First-principles data

Crystal & Case & Functional & Remark & Indium-115 quadrupolar coupling C_Q [MHz] & Electric field gradient asymmetry parameter \\
\hline
amorphous In-Ga-O with In:Ga = 2:1 & In atom (bonded to 5 O; 2.67 Å from the defect) at interstitial H (charge +1; as a hydroxyl; nearest metals In at 2.3 Å, In at 2.6 Å, In at 2.7 Å, In at 2.7 Å and Ga at 3.0 Å) & r²SCAN & such values missed their lab check, which had only other elements; a learned potential made the glass & 188 & 0.65 \\
a-InGaZnO (In:Ga:Zn = 3:1:1) & In atom (bonded to 6 O; 2.77 Å from the defect) at interstitial H (charge +1; as a hydroxyl; nearest metals In at 2.6 Å, Ga at 2.7 Å, In at 2.7 Å, In at 2.8 Å and In at 2.8 Å) & r²SCAN & such values missed their lab check, which had only other elements; a learned potential made the glass & -116 & 0.35 \\